Calculated properties

According to PBEsol, the point defect Ga<sub>Pt</sub> (site 2 of 3) in Ca<sub>2</sub>Pt<sub>4</sub>ZnSi<sub>3</sub> (P-4m2, no. 115) (1 out of 16) (remark: doubtful) has a substitution energy of 1.11 eV.

At the r2SCAN level, the point defect N<sub>O</sub> in Hf<sub>3</sub>ZrO (Pm-3m, no. 221) (1 out of 8) shows a substitution energy of 1.54 eV.

At the PBEsol level, the point defect Mg<sub>In</sub> in AuCu<sub>4</sub>In (F-43m, no. 216) (1 out of 4) shows a substitution energy of -0.72 eV.

According to HSE06, the point defect In<sub>Si</sub> in SiSb<sub>4</sub>Te<sub>7</sub> (P-3m1, no. 164) (1 out of 4) (remark: doubtful: it includes the strain energy of another functional's geometry) has a substitution energy of -0.94 eV.

At the rVV10 level, S substituting for Br in RhTe6Br3 (R-3c) (1 in 12) shows a substitution energy of 1.47 eV.

At the r2SCAN level, the point defect Si<sub>B</sub> in Al<sub>2</sub>BAs<sub>3</sub> (I-4m2, no. 119) (1 out of 5) shows a substitution energy of -0.34 eV.

According to r2SCAN, the point defect O<sub>N</sub> (next to 6 Sc) in Sc<sub>6</sub>AlN<sub>7</sub> (R-3, no. 148) (1 out of 14) (remark: doubtful) has a substitution energy of -2.98 eV.

At the r2SCAN level, Sb substituting for Te in Pd2MnTe4 (I41/amd) (1 in 16) (remark: doubtful: it includes the strain energy of another functional's geometry) shows a substitution energy of 0.22 eV.

At the r2SCAN+D3(BJ) level, the point defect As<sub>S</sub> in AgBiSBr<sub>2</sub> (Cmcm, no. 63) (1 out of 6) (remark: doubtful) shows a substitution energy of 1.44 eV.

At the vdW-DF2 level, the point defect Lu<sub>Sc</sub> in ScCu<sub>2</sub>O<sub>4</sub> (C2/c, no. 15) (1 out of 4) (remark: doubtful: it includes the strain energy of another functional's geometry) shows a substitution energy of -0.35 eV.

At the rSCAN level, the point defect Na<sub>Li</sub> in LiBaSb (P6<sub>3</sub>/mmc, no. 194) (1 out of 8) (remark: doubtful: it includes the strain energy of another functional's geometry) shows a substitution energy of 0.48 eV.

According to HSE06, the point defect Pd<sub>Ni</sub> (next to 8 Al, 4 Ir, 1 Ni and 1 Pt) in IrPtNi<sub>2</sub>Al<sub>4</sub> (Cm, no. 8) (1 out of 8) has a substitution energy of -0.54 eV.